Simulation summary

* 4H-ZnS, +1.2% biaxial strain in the (0001) plane: Stillinger-Weber (force field) E_strained − E_unstrained 1.626 meV per atom, mean in-plane normal stress in the tension-positive convention 1.091 GPa
* Ba2SrTi3O9 [Cmmm], -1.5% biaxial strain in the (001) plane: SevenNet-l3i5 (machine-learned potential) E_strained − E_unstrained 5.763 meV per atom, mean in-plane normal stress in the tension-positive convention -4.925 GPa
* Si2N2O [Cmc2_1, orthorhombic], +3% shear strain between [001] and [100]: PET-OMat-S (machine-learned potential) E_strained − E_unstrained 2.036 meV per atom, shear stress τ 1.780 GPa
* MnSn2 [I4/mcm, tetragonal], -1.5% biaxial strain in the (100) plane: PET-OMat-S (machine-learned potential) E_strained − E_unstrained 5.747 meV per atom, mean in-plane normal stress in the tension-positive convention -3.283 GPa
* ZnTa2O6 [P4_2/mnm, tetragonal], -0.8% uniaxial strain along [110]: PET-OMat-S (machine-learned potential) E_strained − E_unstrained 0.707 meV per atom, uniaxial stress (tension positive) -2.411 GPa
* Ga5P2As3 [I-4m2, tetragonal], +0.5% uniaxial strain along [100]: PET-OMAD-S+D3(BJ) (machine-learned potential) E_strained − E_unstrained 0.191 meV per atom, uniaxial stress (tension positive) 0.559 GPa
* GaAl3N4 [Pm, monoclinic], +1.5% biaxial strain in the (001) plane: SevenNet-0 (machine-learned potential) E_strained − E_unstrained 5.291 meV per atom, mean in-plane normal stress in the tension-positive convention 5.141 GPa
* Mg3CdZn4O8 [Pm, monoclinic], +2.4% biaxial strain in the (001) plane: r²SCAN E_strained − E_unstrained 7.627 meV per atom, mean in-plane normal stress in the tension-positive convention 4.219 GPa
* In4Se3S [P3m1, trigonal], -2% biaxial strain in the (0001) plane: PBE+D3(BJ) E_strained − E_unstrained 5.954 meV per atom, mean in-plane normal stress in the tension-positive convention -1.692 GPa
* Hf2N [P4_2/mnm, tetragonal], +1% biaxial strain in the (001) plane: PET-OMat-S (machine-learned potential) E_strained − E_unstrained 3.384 meV per atom, mean in-plane normal stress in the tension-positive convention 3.449 GPa
* Ca2SnO4 [Pbam, orthorhombic], -1.5% uniaxial strain along [001]: rigid-ion Morse (force field) E_strained − E_unstrained 1.893 meV per atom, uniaxial stress (tension positive) -3.094 GPa
* HfZrN2 [P4/nmm], +1.2% shear strain between [100] and [001]: MACE-MPA-0 (machine-learned potential) E_strained − E_unstrained 0.555 meV per atom, shear stress τ 1.238 GPa